{"formula": "monoclinic HfO2", "sg": "P21/c", "case": "Ca on Hf's site next to Sn on Hf's site, charge -1, spin 1/2, about C1 symmetry, nucleus: Hf with 7 O at 2.04 to 2.21 Å, 3.14 Å from the atom with the most spin", "xc": "r2SCAN on HSE06 geometries", "remark": "this charge is never the stable one; the isotropic part lacks core polarization", "¹⁷⁷Hf isotropic hyperfine parameter a_iso [MHz]": -9.28, "¹⁷⁷Hf dipolar HFC A_dip (A∥ = A_iso + 2A_dip) [MHz]": -0.45}